{"formula": "Co substituting for Sc at the Σ3 (112)[1-10] symmetric tilt grain boundary in L12 Al3Sc", "case": "1.22 solute atoms per nm²", "xc": "LDA + Landauer transport", "remark": "the same calculation in r2SCAN missed its lab check on pure metals' clean boundaries; what a magnetic solute adds depends strongly on the functional; the functionals differ on the solute's moment; may not be converged; its magnetic state is unsure", "spin-up resistance-area product [fΩ m²]": 3.91, "spin-down RA product [fΩ m²]": 3.91}
{"formula": "Co at the Σ7 (321)[-111] symmetric tilt grain boundary in fcc Ir", "case": "substituting for Ir, 1.21 solute atoms per nm²", "xc": "PBEsol + Landauer transport", "remark": "the same calculation in r2SCAN missed its lab check on pure metals' clean boundaries; what a magnetic solute adds depends strongly on the functional; may not be converged", "spin-up resistance-area product [fΩ m²]": 1.52, "spin-down RA product [fΩ m²]": 1.48}